DFT results

VMoNi4 (space group C2/m), (100) surface, 8.4 Å film
functional: PET-OMat-S (machine-learned potential)
surface formation energy: 2.34 J/m2

SrLaBi intermetallic (space group #139), (1 0 0) slab, thickness t = 9.8 Å
functional: DFT-PBE
E$_{vac}$ − E$_{F}$: 2.78 eV

GaAlAsSb (space group R3m), neutral As-on-Ga antisite, 28-atom cell
functional: DFT-PBE
calculated HOMO-LUMO gap: 0.148 eV

LiCu3O2 (space group R-3m)
functional: vdW-DF-cx
calculated maximum bandgap in the neighbourhood of the Fermi energy: 1.268 eV
calculated HOMO-LUMO gap: 1.268 eV